Simulation summary

DFT (PBEsol) gives tetragonal Pd5GaAs (space group P4/mmm) (-0.5% [110] uniaxial strain) an atomic volume of 15.1 Å³/atom.